Calculated properties

At the HISS level, the (100) facet of BaPt₂GeBi (P2₁/m) (thickness t = 19.1 Å) (remark: doubtful: it includes the strain energy of another functional's geometry) shows a surface energy of 0.69 J m-2. According to DFT-PBEsol, the (100) facet of TaNbNi (Fddd) (thickness t = 5.0 Å) has a vacuum work function of 4.34 eV. At the MACE-MPA-0 (machine-learned potential) level, Va_N⁰ (site 1 of 3) in VW₅N₆ (P-6m2) (48-atom supercell, referenced to the pure elements) shows a ΔEf of 1.33 eV. According to DFT-r2SCAN, PtPdAgAl (P4mm) has a near-Fermi-level density of states (DOS, window half-width ≈ 0.4 eV) of 0.256 states/eV per atom. At the DFT-HSE06 level, the (10-10) facet of Mg₃La₃Au₂In (P-62m) (thickness t = 19.6 Å) shows a near-Fermi-level density of states (DOS, window half-width ≈ 0.2 eV) of 0.641 states/eV per atom. According to DFT-PBEsol, the (10-10) surface of Zr3FeAl3Si2 (P-62m) (11.4 Å film) has a surface energy of 1.71 J m-2. At the DFT-r2SCAN level, ordered Hf₀.₅Zr₀.₅Ge (Pmc2₁) shows a volume per atom of 18.5 Å³ per atom. According to DFT-PBEsol, Ru₄Ir₃RhCo₆ (Pm) has a magnetic moment per atom of 0.73 μB per atom. According to DFT-HSE06, a (100)-oriented film of Zn₂InAl₂ (~10 Å thick, indexed on the ordered crystal's axes) (remark: doubtful) has a near-Fermi-level density of states (DOS, window half-width ≈ 0.2 eV) of 0.326 states/eV per atom. According to vdW-DF-C09, a (0001)-oriented film of MgFe₆Ge₄ (~13 Å thick, indexed on the ordered crystal's axes, outermost Ge replaced by Pb) has a magnetic moment per atom of 0.92 μB per atom. At the EAM (force field) level, Ni₇PdPt₈ (C2/m) (dopants far apart) shows an E(pair) − E(isolated defects) of 0.000 eV. According to DFT (LDA), Bi_Zn (site 3 of 3) in α-zinc phosphide (P4₂/nmc) (substituted fraction x = 1/24) (remark: doubtful: it includes the strain energy of another functional's geometry) has a substitution energy E_sub of 1.98 eV. According to HISS, KSrSb (P6₃/mmc) has a calculated minimum direct band gap of 1.351 eV. At the HSEsol level, BaMgCu (P4/nmm) shows a near-Fermi-level density of states (DOS, window half-width ≈ 0.4 eV) of 0.620 states/eV per atom. According to WC, InGa₂P₃ (C2) has a calculated minimum direct band gap of 1.187 eV. At the DFT-PBEsol level, In₃Ga₅P₄As₄ (Cm) shows an average electron effective mass of 0.05 m₀.